crystal	system	functional	remark	result
gas-phase protolysis MoO2Cl2 + HN(CH3)2 → MoO2(N(CH3)2)Cl + HCl	-	PW6B95-D3(BJ)//ωB97X-D3(BJ)	the same calculation in ωB97M-V missed its lab check on transition metals' reaction enthalpies	reaction enthalpy at 298 K 10.4 kJ/mol
wurtzite GaN doped with 8.33% Nd on the cation sites	no applied stress, one SQS realization with cell contents Ga44Nd4N48	GGA-PBEsol	not checked against measurements	static permittivity perpendicular to c (at fixed strain) 11.15; static permittivity along c (at fixed strain) 12.64
amorphous oxide with a metal composition of In:Ga:Zn = 2:2:1	O atom (of a hydroxyl; neighbours Zn at 2.00 Å (which has 4 O), In at 2.18 Å (6 O); H at 0.976 Å; 0.98 Å from the defect) at interstitial H (charge +1; as a hydroxyl; nearest metals Zn at 2.4 Å, Zn at 2.4 Å, In at 2.7 Å, In at 3.4 Å and Ga at 3.5 Å), broadening width 1 eV, energies corrected to reproduce the experimental peak in ZnO	r2SCAN with a full core hole	not checked against measurements; a learned potential made the glass	peak cross-section of the O K-edge absorption (1st of 3 peaks) 1.16 Mb; peak cross-section of the O K-edge absorption (2nd of 3 peaks) 1.26 Mb; peak cross-section of the O K-edge absorption (3rd of 3 peaks) 0.43 Mb
D88 Zr5Si3	r2SCAN-optimized geometry	LAK	-	product ρλ of resistivity and mean free path (constant mean free path, along a) 32.9 ×10⁻¹⁶ Ω m²; product ρλ of resistivity and mean free path (constant mean free path, along c) 18.6 ×10⁻¹⁶ Ω m²; product ρλ of resistivity and mean free path (constant mean free path, from the conductivity's mean over directions) 26.2 ×10⁻¹⁶ Ω m²
m-Hf0.5Zr0.5O2 (010) slab in vacuum (P21/c, 12 cation layers)	Hf and Zr alternating from plane to plane, clean and uncapped	r2SCAN+rVV10	not checked against measurements	surface stress along the cell's 5.11 Å edge (positive if tensile) 0.99 N/m; surface stress perpendicular to the cell's 5.11 Å edge (positive if tensile) 4.68 N/m; magnitude of the shear surface stress along the cell's 5.11 Å edge 0.38 N/m
a-HfO2 (6.7 OH/nm²)	(cyclopentadienyl)tris(dimethylamido)hafnium adsorbed, cell footprint 1.19 nm², gas pressure set to 10 Pa	transition-state theory on rev-vdW-DF2//r2SCAN+rVV10	not checked against measurements; includes a rearrangement of the surface; one patch of a glass that a learned potential made	log10 of the equilibrium fractional coverage by the intact molecule, ignoring reactions (250 °C) -6.8
aqueous conversion of [WO2(C2H3O2)(OH)3]²⁻ (distorted octahedral, singlet, ligand bound by 1 carboxyl O) to [WO3(C2H3O2)(OH)]²⁻ (trigonal bipyramidal, singlet, ligand bound by 1 carboxyl O)	balanced by liquid water; ligand, in any protonation state: acetate	LC-ωPBE-D3(BJ)/SMD//B3LYP-D4 with no outer waters	not checked against measurements	standard Gibbs energy change at 25 °C -17.7 kJ/mol
bare Cu(111)	reaction Ru(EtCp)(NC4H4) → Ru(NC4H4)* + EtCp* (Ru(EtCp)(NC4H4) = (ethylcyclopentadienyl)(pyrrolyl)ruthenium), 0.88 nm² cell	optB88-vdW//r2SCAN+rVV10	r2SCAN+rVV10 missed its lab check on barriers; a lower, reacted state exists; crowded by its periodic images; the saddle may be that of another motion	activation barrier (from the adsorbed state) 2.50 eV
one Br atom on free-standing monolayer 1H-WS2 with one S vacancy in the upper face	at the transition state for passing through	r2SCAN+rVV10	bonds of the sheet break open	net spin moment 1 μB
a free-standing (010) film of 6 cation layers cut from polar orthorhombic (Pca21) ZrO2	polar axis c, with 1 HF taken up on each face per 27 Å² cell	PBEsol on r2SCAN+rVV10 geometries	not checked against measurements; sensitive to the arrangement of H	magnitude of the difference between its faces' vacuum levels 0.00 eV
Ruddlesden–Popper (RP) compound Ca4Sn3O10	fully relaxed, space group P21/c, axes of the ideal Ruddlesden-Popper cell with a ≤ b	r2SCAN+rVV10	this method missed its lab check; the Ruddlesden-Popper cell can't hold tilts that may lower it	soft-mode frequency along a 307 cm-1; soft-mode frequency along b 307 cm-1; soft-mode frequency along c 199 cm-1; soft-mode share of the ionic permittivity along a 0.14; soft-mode share of the ionic permittivity along b 0.14; soft-mode share of the ionic permittivity along c 0.22
a-In-Zn-O (cation ratio In:Zn = 1:1)	O atom (bonded to 2 In and 3 Zn at 1.95 to 2.50 Å), sample 4, generated by quenching, no defect introduced	r2SCAN with semicore states	such values missed their lab check; a learned potential made the glass	quadrupole coupling C_Q of ¹⁷O 3.04 MHz
amorphous InGaZnO4	In atom (bonded to 5 O and 1 H; to 6 O without the defect; 2.16 Å from the defect) at an O vacancy holding two H (charge +2; as one H on metal and a hydroxyl; the missing O was bonded to 3 In and 1 Zn; nearest metals Zn at 1.7 Å, In at 2.2 Å, In at 2.3 Å, In at 2.5 Å and Zn at 3.0 Å)	r²SCAN	such values missed their lab check, which had only other elements; a learned potential made the glass	quadrupole coupling C_Q of ¹¹⁵In -198 MHz; field-gradient asymmetry η 0.09
tBuCOOH adsorbed on amorphous Si3N4 with 4.3 NH2 and 4.3 NH per nm²	undissociated, 0.86 molecules/nm²	r2SCAN+rVV10	one small patch, and a learned potential made the glass; the surface is metastable, as it has a lower form	net Bader charge on the adsorbate -0.09 e; vacuum level shift on adsorption 0.20 eV
gaseous MnMe(CO)4	name: tetracarbonyl(methyl)manganese	ωB97M-V//ωB97X-D3(BJ)	a ground state's spin is unsure	change in the cation's energy on relaxing from the neutral's geometry -0.69 eV
bare (100) facet of NiO	reaction Ni* + SiF4(g) → [1 Si in Ni's place, with 2 F adsorbed]* + NiF2(g) at a top Ni atom (originally bonded to 5 O), lateral cell area of 1.38 nm²	HSE06-D3(BJ)//r2SCAN+rVV10	not checked against measurements	reaction energy of the conversion 2.86 eV